Within transition-state theory on r2SCAN+rVV10, the reaction Si-Si + H2 → Si-H + H-Si of one molecule with one Si-Si bond in silicon-rich a-SiN:H ([H] = 13 at.%, cell composition Si52N56H16) (at one 2.26 Å bond picked for a low transition state, with the attacked Si bonded to 3 N and 1 Si, and the leaving Si to 3 N and 1 Si at angles of 96°, 109° and 122° to the bond) (remark: not checked against measurements; the glass is a bond-switching model; a higher saddle may lie on the way; no tunnelling or back reaction) is found to have a log₁₀ A (pre-exponential factor A in s⁻¹, with zero-point correction, 25 °C) of 9.8, a log10(k/s⁻¹) at 400 °C, with the molecule already next to the bond of -5.0, a base-10 logarithm of the per-bond reaction rate in s⁻¹ under equilibrium with the gas phase (p = 1 bar, T = 400 °C) of -7.5, a log₁₀ A (pre-exponential factor A in s⁻¹, with zero-point correction, 400 °C) of 9.8, a log10(k/s⁻¹) at 900 °C, with the molecule already next to the bond of 1.2 and a base-10 logarithm of the per-bond reaction rate in s⁻¹ under equilibrium with the gas phase (p = 1 bar, T = 900 °C) of -1.5.